Simulation summary

GdKFr₂F₆ (space group P1̄) | r2SCAN meta-GGA | magnetic moment: 0.70 μB per atom
ZnEuB₅O₁₀ (space group P2₁/c) | r2SCAN meta-GGA | electron density of states mass: 13 m_e | effective density of conduction states at 300 K: 1.1e+21 per cm³ | distance to the next conduction band of its spin: 0.00 eV | distance to the conduction bottom of the other spin: 3.90 eV | hole mass: 12 m_e | hole density of states mass: 5.7 m_e
Ti₃ZnSr₄O₁₂ (space group Im3̄m) | r2SCAN meta-GGA | plasma frequency: 2.23 eV | rms Fermi velocity: 2.67 ×10⁵ m/s | resistivity times mean free path: 29.2 ×10⁻¹⁶ Ω m² | spin polarisation of current: -98 %
OsTl₂KBr₈ (space group P2/m) | r2SCAN+rVV10 | electrons per atom (filled shells, K 3p): 6.0 | band centre from the valence band top (filled shells, K 3p): -13.20 eV | electrons per atom (filled shells, Tl 6s): 1.8 | band centre from the valence band top (filled shells, Tl 6s): -4.07 eV | electrons per atom (filled shells, Tl 6p): 1.0 | electrons per atom (filled shells, Os 5d): 6.2
Na2CuRhCl6 (space group R3) | r2SCAN meta-GGA | hole mass (in the ab plane): 1.7 m_e | hole mass (along c): 2.3 m_e
HfUSr₂N₄ (space group P2/m) | r2SCAN meta-GGA | nearest neighbours (Hf–N): 2.24 Å | nearest neighbours (U–N): 2.30 Å | nearest neighbours (Sr–N): 2.66 Å
FrLi2Bi (space group Pmmn) | r2SCAN+rVV10 | electrons per atom (filled shells, Bi 6s): 1.8 | band centre from the valence band top (filled shells, Bi 6s): -9.84 eV | electrons per atom (filled shells, Bi 6p): 4.8 | band centre from the valence band top (filled shells, Bi 6p): -1.18 eV
Zn₂IrSr₂ (space group C2/m) | r2SCAN meta-GGA | plasma frequency: 2.86 eV | rms Fermi velocity: 4.22 ×10⁵ m/s | resistivity times mean free path: 28.0 ×10⁻¹⁶ Ω m² | lowest plasma frequency: 2.21 eV | highest plasma frequency: 3.20 eV | resistivity times mean free path along best axis: 21.3 ×10⁻¹⁶ Ω m²